When the model's 3 Mo atoms bonded to ten Mo and one Si in the electrode in a stack of amorphous SiO$_2$ layer between (110)-oriented molybdenum electrodes with an additional 1.8 oxygen atoms per square nanometre is calculated with PBEsol on r2SCAN geometries (remark: atoms' shifts narrowly missed their lab check; one small model of the interface; the stack has a lower, rebuilt form), the mean initial-state Mo 3d binding energy shift relative to the electrode-interior average is -0.28 eV, the minimum initial-state contribution to the Mo 3d binding-energy shift, measured from the mean line inside the electrode is -0.37 eV and the maximum initial-state contribution to the Mo 3d binding-energy shift, measured from the mean line inside the electrode is -0.20 eV.
When the model's 4 Mo atoms bonded to eight Mo and one O in the electrode in a stack of amorphous Al$_2$O$_3$ layer between (110)-oriented molybdenum electrodes with an additional 6.2 oxygen atoms per square nanometre is calculated with PBEsol on r2SCAN geometries (remark: atoms' shifts narrowly missed their lab check; one small model of the interface; the stack has a lower, rebuilt form), the mean initial-state Mo 3d binding energy shift relative to the electrode-interior average is 0.06 eV, the minimum initial-state contribution to the Mo 3d binding-energy shift, measured from the mean line inside the electrode is 0.01 eV and the maximum initial-state contribution to the Mo 3d binding-energy shift, measured from the mean line inside the electrode is 0.10 eV.
We ran PBEsol on r2SCAN geometries on the model's 3 Mo atoms bonded to ten Mo and two Hf in the electrode in a stack of monoclinic HfO2(010) between Mo(110) electrodes (remark: atoms' shifts narrowly missed their lab check; one small model of the interface) and found that its mean initial-state Mo 3d binding energy shift relative to the electrode-interior average is -0.26 eV, its minimum initial-state contribution to the Mo 3d binding-energy shift, measured from the mean line inside the electrode is -0.27 eV and its maximum initial-state contribution to the Mo 3d binding-energy shift, measured from the mean line inside the electrode is -0.23 eV.